polar orthorhombic (Pca21) HfO2 with Lu on 12.5% of the cation sites and compensating vacancies on 3.12% of the O sites (stress-free, one quasi-random Hf28Lu4O62 cell, uniform polarization reversal through the tetragonal structure) was studied in LDA (remark: not checked against measurements; the tetragonal structure is distorted), where its switching barrier equals 33.2 meV per formula unit, its energy of the reversed state relative to the start, with the dopants left in place equals 27.6 meV per formula unit and its spontaneous polarization (half the charge switched along c) equals 40.7 μC/cm².
GaN (space group P63mc) with 1.39% Te occupancy of the N sites (6.1×10²⁰ Te atoms per cm³) (non-SOC calculation, ordered array of neutral impurities, host at its undoped r2SCAN lattice constants) was studied in TASK on r2SCAN geometries (remark: the same calculation in HSE06 missed its lab check), where its calculated change in the band gap on doping (between the host-like band edges) equals -0.077 eV.